Relaxed structures from a DFT study of these cases:
- an O vacancy with added Cl near the interface of amorphous HfO2 on amorphous SiO2
- an O vacancy near the interface of amorphous HfO2 on amorphous SiO2

They can include metastable forms and reference structures, such as a clean host or a free molecule. Learned potentials proposed many of the starting structures, and made any amorphous part.

A periodic cell (ClHf40O149Si35, charge +1), relaxed in HSE06:
225
Lattice="11 0 0 0 11 0 0 0 24.3671" pbc="T T T"
O 7.022 3.699 0.095
Hf 8.058 7.364 0.137
Si 7.976 2.383 0.203
Hf 3.332 10.778 0.211
O 0.81 8.763 0.534
O 1.224 3.278 0.55
Hf 4.357 7.625 0.881
O 7.013 1.27 0.952
O 9.304 2.818 1.074
Hf 10.624 4.623 1.135
O 6.271 8.019 1.225
O 1.666 0.28 1.268
Hf 10.842 10.417 1.347
O 9.04 8.729 1.392
O 8.754 5.831 1.466
Hf 7.269 10.084 1.47
O 4.005 0.901 1.859
O 3.438 9.282 1.87
O 9.029 0.154 1.957
Hf 2.259 2.12 2.045
O 0.678 5.88 2.275
O 4.187 3.389 2.513
O 3.47 6.714 2.453
Hf 5.668 1.96 2.683
O 0.182 1.419 2.903
O 5.833 10.795 2.919
O 7.391 3.022 2.967
O 0.225 9.14 2.967
Hf 9.255 1.885 3.078
O 9.84 4.133 3.213
Hf 7.931 4.968 3.163
Hf 1.661 7.648 3.189
O 7.564 9.167 3.299
O 1.542 3.476 3.388
Hf 9.359 8.311 3.387
Hf 3.727 10.466 3.482
Hf 4.037 5.103 3.649
O 6.012 5.523 3.59
O 2.566 1.031 3.904
O 8.191 0.606 4.347
Hf 0.418 5.005 4.295
O 8.362 6.685 4.286
O 10.947 7.122 4.381
O 2.765 8.764 4.46
O 5.384 1.683 4.624
O 2.226 5.987 4.573
Hf 6.671 10.138 4.822
Hf 1.127 1.985 4.954
O 10.008 2.321 5.148
O 4.678 10.186 5.208
O 3.907 3.894 5.307
O 9.316 9.103 5.293
O 7.665 4.445 5.405
O 6.165 8.209 5.424
O 4.527 6.299 5.535
Hf 6.59 6.262 5.598
O 0.294 0.176 5.659
O 1.29 3.881 5.8
O 10.204 5.311 5.984
Hf 9.21 0.357 6.057
Hf 4.153 8.371 6.104
Hf 9.857 7.315 6.173
Hf 4.459 2.198 6.31
Hf 9.104 3.633 6.515
Hf 2.773 5.146 6.549
O 2.435 1.636 6.595
O 7.315 10.67 6.673
O 8.074 6.804 7.022
O 8.398 1.852 7.146
O 0.459 8.051 7.144
Hf 0.833 10.101 7.198
O 3.195 7.001 7.417
O 2.769 9.67 7.369
O 4.892 0.559 7.522
O 5.92 2.881 7.571
O 9.825 10.307 7.741
O 3.431 3.689 7.922
O 5.096 8.734 7.886
O 0.035 3.058 8.004
O 1.267 5.53 8.022
O 5.825 5.772 8.098
Hf 6.775 0.983 8.191
O 8.859 4.313 8.402
Hf 1.847 2.251 8.466
O 0.88 0.472 8.663
Hf 1.739 7.423 8.735
Hf 7.782 6.017 8.878
Hf 4.035 10.33 8.924
Hf 5.124 3.995 9.216
Hf 10.836 4.636 9.211
Hf 4.941 7.361 9.332
O 9.754 6.496 9.383
O 3.322 1.265 9.489
O 8.426 1.09 9.629
O 0.487 8.963 9.6
O 6.122 10.432 9.565
O 3.231 8.471 9.67
Hf 10.088 10.831 9.704
O 6.97 7.564 9.84
O 3.819 5.788 9.93
O 5.965 2.184 10.028
O 6.916 4.581 10.139
O 1.395 3.572 10.274
O 1.12 6.338 10.49
Hf 7.956 2.855 10.585
O 9.078 9.251 10.641
O 9.829 3.65 10.831
Hf 10.513 7.765 10.823
O 3.998 3.633 10.986
Hf 7.053 9.366 10.959
O 10.836 0.897 11.123
O 3.898 10.573 11.221
O 5.168 8.338 11.304
Hf 4.169 1.663 11.373
Hf 2.607 5.072 11.416
Hf 0.281 2.617 11.871
Cl 8.883 6.095 12.12
Si 4.174 9.303 12.172
O 7.331 10.852 12.187
O 2.356 1.899 12.344
O 7.837 2.398 12.444
O 0.184 7.937 12.632
O 5.414 1.545 12.874
O 0.91 4.367 12.967
O 3.449 5.855 13.027
O 2.912 8.696 12.98
Si 6.968 1.16 13.054
O 7.259 8.205 13.135
O 5.167 9.77 13.401
Si 1.809 1.425 13.837
O 0.288 1.914 13.751
Si 8.306 7.163 13.8
O 1.926 10.847 13.959
Si 0.05 7.647 14.2
Si 6.058 8.711 14.205
O 9.533 4.182 14.336
Si 0.152 4.563 14.429
Si 4.277 6.025 14.397
O 5.264 7.335 14.399
Si 2.335 9.367 14.358
O 9.476 7.954 14.527
O 7.37 0.908 14.594
O 5.08 4.632 14.646
O 7.67 6.015 14.692
O 0.312 6.151 14.666
O 2.747 2.14 14.911
O 1.051 8.62 14.968
Si 8.387 4.703 15.372
O 6.937 9.41 15.368
O 3.428 9.373 15.543
O 0.665 3.884 15.794
O 3.426 6.271 15.767
Si 7.589 10.881 15.795
O 7.17 3.754 15.864
Si 5.55 3.9 16.025
O 4.87 2.456 16.299
O 9.136 10.938 16.29
Si 3.322 2.005 16.412
O 9.238 5.207 16.628
O 0.226 1.477 16.862
O 3.027 0.525 16.951
O 6.771 0.323 17.102
Si 0.824 2.983 17.123
Si 3.337 9.961 17.051
Si 4.155 6.199 17.223
O 5.01 4.814 17.262
O 2.425 2.945 17.377
O 5.271 7.35 17.443
Si 9.938 0.705 17.486
O 4.734 9.854 17.766
O 2.343 9.066 17.946
Si 8.927 5.705 18.122
O 7.59 6.548 18.121
Si 6.137 10.386 18.234
O 9.093 1.871 18.267
O 3.051 6.485 18.364
O 0.1 3.517 18.478
O 6.998 9.044 18.526
O 10.155 6.619 18.581
Si 6.428 7.527 18.561
O 10.321 10.626 18.631
O 8.691 4.396 19.024
Si 2.586 7.896 19.049
Si 9.664 3.122 19.141
O 5.951 0.257 19.554
O 1.209 7.658 19.786
Si 10.674 7.282 19.944
O 5.921 7.126 20.047
Si 9.874 10.243 20.143
O 3.661 8.385 20.172
O 9.869 8.641 20.294
O 8.396 10.784 20.481
Si 6.996 0.533 20.73
O 9.692 2.801 20.74
O 7.189 2.118 20.83
O 10.494 6.189 21.126
Si 4.739 7.563 21.064
O 10.912 10.935 21.176
Si 8.359 2.843 21.669
O 3.959 6.287 21.674
O 7.847 4.322 22.048
O 6.309 10.999 22.078
O 5.419 8.503 22.22
Si 0.456 0.368 22.621
O 1.034 1.896 22.574
O 1.061 7.523 22.625
O 5.223 4.241 22.656
Si 10.697 6.596 22.679
O 2.622 4.135 22.771
Si 3.903 5.164 22.852
O 1.752 10.311 22.934
Si 6.139 9.721 23.011
O 8.514 2.027 23.075
Si 6.702 4.636 23.158
O 9.459 7.462 23.169
Si 2.001 2.826 23.497
Si 1.609 8.711 23.528
O 6.791 6.167 23.566
O 10.818 5.346 23.703
O 10.483 0.081 23.844
O 3.2 8.649 23.841
O 7.515 9.335 23.772
O 3.12 1.819 24.107
O 3.955 5.954 24.252
O 5.281 10.224 24.314

A periodic cell (ClHf40O149Si35, net moment 1 μB), relaxed in HSE06:
225
Lattice="11 0 0 0 11 0 0 0 24.3671" pbc="T T T"
O 7.048 3.63 0.114
Si 8.046 2.335 0.203
Hf 8.058 7.336 0.165
Hf 3.288 10.699 0.275
O 0.834 8.6 0.493
O 1.212 3.273 0.562
O 7.095 1.182 0.905
Hf 4.358 7.556 0.942
O 9.354 2.788 1.086
Hf 10.618 4.636 1.143
O 1.561 0.211 1.334
O 8.744 5.708 1.336
O 6.273 8.015 1.279
Hf 10.813 10.189 1.255
O 9.067 8.653 1.459
Hf 7.353 10.053 1.529
O 3.972 0.819 1.881
O 3.448 9.237 1.887
O 9.159 0.141 1.986
Hf 2.26 2.113 2.068
O 0.589 5.931 2.335
O 4.212 3.273 2.399
O 3.41 6.664 2.477
Hf 5.692 1.881 2.624
O 7.431 2.893 2.923
O 5.873 10.761 2.889
O 0.307 1.715 3.024
Hf 7.84 4.879 3.021
O 0.234 9.071 2.992
Hf 9.326 1.887 3.115
O 9.825 4.144 3.218
Hf 1.662 7.606 3.283
O 1.839 3.695 3.355
O 5.89 5.382 3.441
O 7.674 9.229 3.379
Hf 3.704 10.448 3.516
Hf 3.845 4.913 3.57
Hf 9.406 8.256 3.578
O 2.604 1.063 3.95
O 8.233 6.621 4.021
Hf 0.358 5.047 4.349
O 8.283 0.585 4.391
O 2.756 8.793 4.489
O 5.434 1.662 4.579
O 2.207 6.008 4.631
O 10.947 7.099 4.567
Hf 6.688 10.18 4.842
Hf 1.144 2.037 4.991
O 10.001 2.37 5.2
O 4.696 10.214 5.198
O 3.922 3.896 5.314
O 7.587 4.409 5.253
O 6.153 8.248 5.335
Hf 6.564 6.294 5.353
O 9.32 8.92 5.503
O 0.304 0.21 5.621
O 4.546 6.308 5.604
O 1.281 3.916 5.789
O 10.125 5.297 6.049
Hf 9.252 0.379 6.136
Hf 4.167 8.384 6.143
Hf 4.473 2.168 6.254
Hf 8.952 3.661 6.463
O 2.459 1.646 6.597
Hf 2.801 5.202 6.584
Hf 9.883 7.249 6.596
O 7.37 10.635 6.699
O 7.865 6.642 6.951
Hf 0.968 10.11 7.119
O 8.401 1.85 7.186
O 0.618 8.108 7.239
O 2.906 9.808 7.208
O 4.936 0.571 7.473
O 5.955 2.846 7.513
O 3.175 7.046 7.494
O 9.948 10.313 7.757
O 3.425 3.7 7.912
O 5.11 8.734 7.893
O 0.068 2.997 8.008
O 1.259 5.511 8.003
Hf 6.798 0.929 8.206
O 8.842 4.313 8.37
O 5.614 5.718 8.391
Hf 1.864 2.25 8.489
O 1.059 0.36 8.687
O 9.759 6.691 8.808
Hf 7.69 6.001 8.905
Hf 1.71 7.343 8.943
Hf 4.021 10.403 8.894
Hf 10.782 4.619 9.132
Hf 5.156 3.833 9.152
Hf 4.815 7.403 9.341
O 3.423 1.361 9.492
O 6.074 10.425 9.534
O 8.463 0.96 9.634
O 3.14 8.678 9.595
Hf 10.197 10.68 9.736
O 6.87 7.604 9.776
O 0.415 8.842 9.803
O 5.986 2.075 10.03
O 6.925 4.385 10.017
O 3.295 6.166 10.025
O 1.416 3.52 10.258
O 0.759 6.143 10.512
Hf 8.006 2.735 10.564
O 9.011 9.214 10.648
O 9.879 3.472 10.72
O 4.025 3.75 10.927
Hf 10.326 7.635 10.943
Hf 7.012 9.371 10.941
O 10.926 0.814 11.119
O 5.096 8.379 11.301
O 3.915 10.669 11.288
Hf 4.202 1.735 11.4
Hf 2.49 5.053 11.444
Cl 8.64 5.856 11.447
Hf 0.304 2.559 11.834
O 7.253 10.904 12.13
Si 4.176 9.376 12.206
O 2.393 1.946 12.365
O 7.886 2.395 12.454
O 0.249 7.931 12.631
O 5.431 1.65 12.919
O 0.908 4.363 12.936
O 3.384 5.893 13.014
O 7.293 8.3 13.043
O 2.932 8.746 13.02
Si 6.972 1.188 13.052
O 5.187 9.794 13.436
Si 8.519 7.346 13.596
O 0.309 1.907 13.743
Si 1.838 1.459 13.853
O 1.984 10.89 14.023
Si 0.067 7.705 14.215
Si 6.113 8.702 14.163
O 9.558 4.192 14.257
Si 4.258 6.071 14.342
O 5.306 7.33 14.337
Si 0.153 4.595 14.388
O 7.815 6.112 14.376
Si 2.38 9.402 14.407
O 7.397 0.883 14.578
O 5.022 4.657 14.584
O 0.295 6.181 14.638
O 9.532 8.121 14.612
O 2.767 2.196 14.922
O 1.106 8.634 14.996
Si 8.396 4.83 15.2
O 6.977 9.378 15.355
O 3.464 9.405 15.606
O 7.171 3.895 15.722
O 3.435 6.352 15.727
O 0.664 3.914 15.761
Si 7.607 10.853 15.776
Si 5.559 3.973 15.954
O 4.904 2.525 16.292
O 9.148 10.938 16.29
Si 3.359 2.061 16.413
O 9.187 5.346 16.499
O 0.247 1.498 16.837
O 3.085 0.581 16.97
O 6.758 0.303 17.063
Si 0.836 3.012 17.084
Si 3.356 10.009 17.104
O 5.039 4.894 17.197
Si 4.175 6.273 17.172
O 2.434 2.992 17.365
O 5.285 7.426 17.409
Si 9.97 0.707 17.462
O 4.718 9.896 17.889
Si 8.905 5.728 18.028
O 2.341 9.125 17.995
O 7.578 6.577 18.126
Si 6.159 10.415 18.249
O 9.12 1.854 18.264
O 3.079 6.534 18.329
O 0.099 3.548 18.431
O 10.146 6.597 18.542
Si 6.421 7.56 18.555
O 7.01 9.07 18.556
O 10.38 10.624 18.596
O 8.664 4.386 18.884
Si 9.664 3.147 19.089
Si 2.582 7.911 19.055
O 6.036 0.323 19.549
O 1.196 7.608 19.749
Si 10.656 7.256 19.909
O 5.883 7.126 20.02
Si 9.935 10.236 20.105
O 3.619 8.36 20.231
O 9.875 8.633 20.247
O 8.484 10.827 20.467
Si 7.073 0.546 20.739
O 9.71 2.886 20.7
O 7.237 2.134 20.87
O 10.446 6.178 21.102
Si 4.734 7.543 21.084
O 0.008 10.889 21.129
Si 8.412 2.878 21.677
O 3.99 6.25 21.714
O 7.87 4.339 22.087
O 6.401 10.962 22.067
O 5.452 8.486 22.211
O 1.058 7.488 22.545
Si 0.484 0.289 22.608
O 1.032 1.829 22.61
O 5.244 4.192 22.687
Si 10.684 6.57 22.658
O 2.647 4.066 22.785
Si 3.918 5.112 22.884
Si 6.144 9.715 23.022
O 1.781 10.237 22.957
O 8.616 2.049 23.068
Si 6.715 4.603 23.202
O 9.45 7.435 23.178
Si 1.988 2.782 23.532
Si 1.652 8.612 23.496
O 6.762 6.132 23.63
O 10.852 5.334 23.686
O 7.5 9.317 23.827
O 10.463 10.928 23.772
O 3.224 8.544 23.857
O 3.071 1.764 24.183
O 5.216 10.246 24.244
O 3.958 5.882 24.294

A periodic cell (ClHf40O149Si35, net moment 1 μB), relaxed in HSE06:
225
Lattice="11 0 0 0 11 0 0 0 24.3671" pbc="T T T"
O 7.027 3.701 0.071
Si 7.976 2.383 0.196
Hf 8.054 7.358 0.152
Hf 3.348 10.786 0.206
O 1.232 3.278 0.546
O 0.836 8.781 0.577
O 7.004 1.278 0.935
Hf 4.347 7.621 0.882
O 9.3 2.814 1.068
Hf 10.61 4.613 1.147
O 1.684 0.296 1.248
O 6.26 8.012 1.201
O 9.034 8.729 1.388
Hf 10.85 10.46 1.396
O 8.741 5.84 1.495
Hf 7.265 10.091 1.464
O 4.014 0.913 1.853
O 3.481 9.306 1.851
O 9.002 0.156 1.95
Hf 2.265 2.123 2.049
O 0.678 5.861 2.268
O 3.455 6.721 2.447
O 4.163 3.398 2.515
Hf 5.66 1.97 2.69
O 0.147 1.343 2.866
O 5.843 10.807 2.922
O 7.381 3.028 2.967
O 0.205 9.148 2.982
Hf 9.238 1.882 3.088
O 9.83 4.121 3.21
Hf 7.925 4.976 3.222
Hf 1.635 7.643 3.193
O 7.535 9.138 3.278
O 1.491 3.435 3.383
Hf 9.338 8.3 3.382
Hf 3.738 10.468 3.482
O 6 5.516 3.633
Hf 4.028 5.116 3.664
O 2.546 1.015 3.886
O 8.18 0.597 4.339
Hf 0.412 4.984 4.302
O 8.359 6.688 4.315
O 10.929 7.11 4.357
O 2.768 8.765 4.431
O 5.346 1.701 4.615
O 2.205 5.988 4.566
Hf 6.68 10.1 4.828
Hf 1.131 1.956 4.979
O 10.018 2.309 5.135
O 4.69 10.174 5.199
O 3.902 3.914 5.308
O 9.282 9.108 5.275
O 7.682 4.444 5.427
O 6.151 8.179 5.442
O 4.48 6.314 5.543
O 0.304 0.16 5.711
Hf 6.553 6.232 5.682
O 1.296 3.873 5.789
Hf 9.22 0.338 6.048
O 10.2 5.306 5.975
Hf 4.126 8.375 6.115
Hf 9.845 7.307 6.16
Hf 4.46 2.224 6.321
O 2.452 1.659 6.584
Hf 9.138 3.618 6.554
Hf 2.762 5.173 6.569
O 7.304 10.666 6.664
O 8.075 6.819 7.025
O 8.398 1.843 7.12
O 0.449 8.031 7.105
O 2.767 9.699 7.347
Hf 0.804 10.07 7.289
O 4.893 0.574 7.509
O 3.216 7.002 7.485
O 5.934 2.889 7.572
O 9.772 10.322 7.741
O 3.442 3.709 7.915
O 5.09 8.761 7.874
O 0.025 3.099 7.968
O 1.244 5.544 7.984
O 5.853 5.777 8.011
Hf 6.782 0.985 8.18
O 8.84 4.288 8.435
Hf 1.838 2.273 8.461
O 0.838 0.553 8.655
Hf 1.684 7.451 8.794
Hf 7.795 6.033 8.876
Hf 4.034 10.338 8.905
Hf 5.129 3.999 9.222
Hf 10.857 4.662 9.22
O 9.768 6.508 9.304
Hf 4.911 7.355 9.295
O 3.318 1.262 9.472
O 0.481 9.113 9.467
O 8.417 1.128 9.612
O 6.115 10.45 9.551
O 3.215 8.479 9.679
Hf 10.077 10.816 9.716
O 6.939 7.563 9.806
O 3.892 5.75 9.948
O 5.962 2.192 10.028
O 6.899 4.606 10.132
O 1.404 3.519 10.252
O 1.153 6.202 10.479
Hf 7.972 2.883 10.554
O 9.028 9.256 10.572
O 9.854 3.638 10.832
Hf 10.547 7.778 10.757
Hf 7.052 9.363 10.93
O 3.997 3.605 10.982
O 10.796 0.856 11.181
O 3.908 10.567 11.214
O 5.161 8.319 11.282
Hf 4.196 1.647 11.353
Hf 2.617 5.045 11.419
Hf 0.294 2.583 11.852
Cl 8.971 6.066 12.073
Si 4.19 9.293 12.155
O 7.346 10.847 12.169
O 2.373 1.866 12.333
O 7.842 2.406 12.415
O 0.304 7.933 12.564
O 5.429 1.535 12.872
Si 6.989 1.16 13.025
O 0.952 4.335 12.956
O 3.461 5.861 13.025
O 2.938 8.7 12.984
O 7.279 8.18 13.077
O 5.197 9.753 13.379
Si 8.355 7.149 13.712
Si 1.831 1.42 13.831
O 0.314 1.92 13.759
O 1.933 10.844 13.989
Si 0.099 7.637 14.115
Si 6.102 8.693 14.164
O 9.563 4.157 14.332
Si 0.182 4.547 14.404
Si 4.299 6.03 14.381
O 5.3 7.327 14.393
O 9.522 7.964 14.42
Si 2.351 9.36 14.356
O 7.413 0.91 14.567
O 5.098 4.634 14.637
O 7.721 6.02 14.636
O 0.322 6.139 14.616
O 2.776 2.139 14.901
O 1.075 8.591 14.949
Si 8.418 4.716 15.344
O 6.988 9.396 15.322
O 3.442 9.367 15.546
O 0.692 3.896 15.79
O 3.452 6.278 15.757
Si 7.619 10.871 15.758
O 7.196 3.777 15.853
Si 5.575 3.909 16.013
O 4.897 2.465 16.295
O 9.156 10.93 16.287
Si 3.35 2.009 16.399
O 9.255 5.236 16.605
O 3.062 0.53 16.949
O 0.247 1.477 16.851
Si 3.353 9.962 17.047
O 6.776 0.304 17.055
Si 0.847 2.984 17.109
Si 4.181 6.207 17.209
O 5.032 4.82 17.254
O 2.447 2.943 17.368
O 5.303 7.351 17.432
Si 9.961 0.701 17.475
O 4.745 9.842 17.773
O 2.351 9.079 17.949
Si 8.951 5.708 18.107
O 7.619 6.556 18.136
Si 6.156 10.385 18.207
O 9.112 1.865 18.255
O 3.077 6.498 18.351
O 0.121 3.511 18.468
O 7.019 9.048 18.517
O 10.184 6.607 18.584
Si 6.449 7.531 18.558
O 10.356 10.634 18.629
O 8.709 4.39 18.995
Si 2.603 7.902 19.043
Si 9.682 3.118 19.126
O 5.98 0.276 19.516
O 1.234 7.645 19.789
Si 10.696 7.277 19.947
O 5.931 7.132 20.04
Si 9.898 10.245 20.138
O 3.675 8.393 20.166
O 9.895 8.642 20.28
O 8.414 10.781 20.455
Si 7.015 0.53 20.705
O 9.704 2.806 20.727
O 7.207 2.115 20.816
O 10.508 6.194 21.135
Si 4.747 7.566 21.06
O 10.914 10.935 21.19
Si 8.371 2.844 21.659
O 3.962 6.289 21.66
O 7.851 4.322 22.024
O 6.324 10.983 22.042
O 5.426 8.502 22.215
Si 0.455 0.365 22.641
O 1.032 1.894 22.579
O 5.228 4.245 22.633
Si 10.688 6.599 22.694
O 1.049 7.532 22.655
O 2.623 4.134 22.757
Si 3.905 5.163 22.84
O 1.75 10.309 22.942
Si 6.153 9.722 23
O 8.523 2.031 23.064
Si 6.708 4.639 23.139
O 9.445 7.464 23.166
Si 2.007 2.825 23.495
O 6.799 6.168 23.544
Si 1.608 8.719 23.557
O 10.797 5.345 23.711
O 3.206 8.648 23.836
O 7.521 9.335 23.765
O 10.486 0.079 23.865
O 3.139 1.823 24.081
O 3.957 5.949 24.239
O 5.296 10.248 24.289

A periodic cell (ClHf40O149Si35, charge -1), relaxed in HSE06:
225
Lattice="11 0 0 0 11 0 0 0 24.3671" pbc="T T T"
O 7.036 3.644 0.092
Si 8.032 2.35 0.188
Hf 8.033 7.341 0.18
Hf 3.274 10.719 0.282
O 0.797 8.624 0.485
O 1.197 3.288 0.564
O 7.087 1.198 0.898
Hf 4.33 7.573 0.954
O 9.337 2.799 1.076
Hf 10.597 4.65 1.146
O 1.554 0.228 1.319
O 6.245 8.006 1.277
Hf 10.802 10.214 1.273
O 8.721 5.73 1.369
O 9.047 8.667 1.456
Hf 7.336 10.077 1.538
O 3.968 0.838 1.881
O 3.427 9.255 1.897
O 9.135 0.147 1.984
Hf 2.25 2.127 2.075
O 0.587 5.931 2.325
O 4.199 3.297 2.435
O 3.404 6.684 2.5
Hf 5.674 1.905 2.68
O 7.417 2.914 2.932
O 5.856 10.779 2.916
O 0.287 1.705 3.002
O 0.218 9.081 2.989
Hf 9.311 1.898 3.112
Hf 7.842 4.897 3.081
O 9.822 4.146 3.212
Hf 1.646 7.622 3.305
O 1.805 3.68 3.373
O 7.633 9.213 3.365
O 5.895 5.375 3.499
Hf 3.707 10.459 3.53
Hf 3.859 4.948 3.621
Hf 9.376 8.257 3.563
O 2.584 1.055 3.929
O 8.22 6.628 4.081
O 8.254 0.591 4.363
Hf 0.354 5.046 4.351
O 10.928 7.109 4.542
O 2.735 8.815 4.507
O 5.397 1.69 4.619
O 2.183 6.019 4.642
Hf 6.681 10.152 4.868
Hf 1.148 2.044 4.984
O 10.003 2.376 5.192
O 4.69 10.204 5.22
O 3.9 3.897 5.337
O 7.622 4.403 5.308
O 6.149 8.221 5.374
Hf 6.551 6.261 5.451
O 9.289 8.954 5.459
O 0.304 0.214 5.573
O 4.507 6.313 5.563
O 1.27 3.918 5.793
O 10.139 5.315 6.044
Hf 9.235 0.385 6.104
Hf 4.158 8.377 6.169
Hf 4.481 2.201 6.338
Hf 9.015 3.658 6.517
O 2.454 1.639 6.591
Hf 2.776 5.198 6.604
Hf 9.894 7.275 6.559
O 7.347 10.67 6.697
O 7.929 6.681 6.945
Hf 0.96 10.154 7.1
O 8.401 1.856 7.17
O 0.635 8.138 7.157
O 2.885 9.76 7.322
O 4.912 0.574 7.527
O 3.189 7.028 7.498
O 5.933 2.887 7.596
O 9.957 10.321 7.675
O 3.43 3.679 7.92
O 5.13 8.718 7.9
O 0.093 3.065 8.005
O 1.256 5.529 8.006
Hf 6.779 0.974 8.245
O 5.748 5.726 8.203
O 8.857 4.284 8.443
Hf 1.879 2.273 8.493
O 0.973 0.461 8.626
O 9.823 6.731 8.766
Hf 7.745 5.99 8.879
Hf 1.673 7.426 8.877
Hf 4.078 10.333 8.963
Hf 10.822 4.638 9.228
Hf 5.096 3.977 9.263
Hf 4.901 7.336 9.34
O 3.354 1.246 9.534
O 8.435 1.073 9.63
O 6.116 10.436 9.559
Hf 10.176 10.867 9.647
O 6.945 7.565 9.739
O 3.217 8.518 9.675
O 0.439 8.907 9.712
O 3.713 5.805 9.966
O 5.968 2.137 10.051
O 6.861 4.516 10.119
O 8.999 9.351 10.212
O 1.451 3.523 10.263
O 0.975 6.231 10.466
Hf 7.983 2.839 10.591
O 9.97 3.134 10.614
Hf 10.185 7.773 10.818
Hf 7.136 9.313 10.946
O 4.005 3.624 11.049
O 0.03 0.615 11.215
Cl 9.169 5.54 11.28
O 5.222 8.267 11.325
O 4.028 10.544 11.308
Hf 4.246 1.636 11.399
Hf 2.532 5.037 11.431
Hf 0.379 2.41 11.827
O 8.338 7.959 12.134
Si 4.31 9.261 12.249
O 7.42 10.773 12.236
O 2.425 1.803 12.372
O 7.878 2.337 12.445
O 0.099 7.914 12.525
O 5.476 1.481 12.909
O 0.925 4.263 12.897
O 3.338 5.89 13.041
O 3.002 8.701 13.022
Si 7.031 1.093 13.073
O 5.349 9.632 13.461
Si 8.112 7.582 13.7
O 0.34 1.853 13.766
Si 1.862 1.38 13.869
O 7.85 5.999 14.065
Si 10.953 7.647 14.099
O 1.972 10.818 14.077
O 9.563 4.074 14.276
Si 0.145 4.527 14.332
Si 4.187 6.031 14.393
Si 6.201 8.586 14.38
Si 2.352 9.309 14.382
O 0.226 6.124 14.501
O 5.235 7.275 14.467
O 9.439 8.043 14.534
O 7.394 0.9 14.639
O 4.935 4.601 14.601
O 2.798 2.156 14.907
O 1.046 8.533 14.877
Si 8.376 4.848 15.074
O 3.402 9.314 15.614
O 6.815 9.492 15.609
O 0.686 3.925 15.74
O 7.155 3.932 15.668
O 3.359 6.275 15.79
Si 7.564 10.923 15.888
Si 5.552 3.959 15.953
O 4.914 2.505 16.318
O 9.133 10.947 16.329
Si 3.367 2.034 16.405
O 9.089 5.501 16.373
O 0.252 1.505 16.835
O 3.054 0.553 16.943
Si 0.848 3.02 17.06
Si 3.341 9.982 17.079
O 6.815 0.436 17.226
O 5.058 4.887 17.209
Si 4.15 6.239 17.207
O 2.445 2.977 17.351
O 5.237 7.422 17.448
Si 9.979 0.721 17.473
O 4.73 9.93 17.819
Si 8.879 5.78 17.934
O 2.352 9.109 18.012
O 7.561 6.623 18.146
O 9.138 1.87 18.272
Si 6.135 10.452 18.291
O 0.114 3.573 18.406
O 3.07 6.5 18.384
O 10.132 6.61 18.501
Si 6.387 7.582 18.577
O 6.967 9.093 18.597
O 10.395 10.643 18.611
O 8.663 4.406 18.75
Si 9.666 3.192 19.047
Si 2.57 7.896 19.072
O 5.936 0.276 19.644
O 1.171 7.608 19.747
Si 10.626 7.26 19.882
O 5.864 7.131 20.045
Si 9.907 10.245 20.103
O 3.598 8.37 20.246
O 9.849 8.64 20.227
O 8.444 10.828 20.44
O 9.679 2.97 20.667
Si 7.043 0.55 20.761
O 7.226 2.139 20.842
O 10.412 6.194 21.088
Si 4.717 7.563 21.102
O 10.957 10.901 21.149
Si 8.387 2.91 21.648
O 3.968 6.278 21.739
O 6.428 0.006 22.133
O 7.819 4.362 22.051
O 5.437 8.527 22.211
O 1.025 7.503 22.545
Si 0.455 0.306 22.619
O 1.009 1.846 22.61
Si 10.649 6.584 22.648
O 5.21 4.207 22.693
O 2.618 4.086 22.786
Si 3.889 5.13 22.899
O 8.607 2.088 23.043
Si 6.136 9.734 23.046
O 1.754 10.253 22.951
Si 6.687 4.619 23.192
O 9.412 7.441 23.172
Si 1.967 2.796 23.534
Si 1.622 8.631 23.494
O 6.74 6.146 23.622
O 10.815 5.347 23.679
O 7.487 9.321 23.846
O 10.439 10.958 23.789
O 3.195 8.561 23.862
O 3.06 1.78 24.171
O 3.926 5.894 24.311
O 5.205 10.247 24.27
